Computed values

With r²SCAN, we obtain for CaGa2 (No. 194) an average interband ε₂ between 800 and 2500 nm of 11.